Computed values

IGZO (P2/m), W–vacancy complex (W_In–V_In), Ga and Zn ordered in rows, charge -1, spin 1/2, on the In site with 6 O at a mean 2.19 Å and the In site with 6 O at a mean 2.19 Å, about C1 symmetry, nucleus: O with 1 W at 2.03 Å, 1 Zn at 2.03 Å and 2 In at 2.21 to 2.27 Å, 2.03 Å from the atom with the most spin | r2SCAN on HSE06 geometries (remark: sensitive to the k-mesh) | quadrupole coupling eQVzz/h of ¹⁷O: -0.93 MHz | net spin on the atom (in its Voronoi cell): 0.050 electrons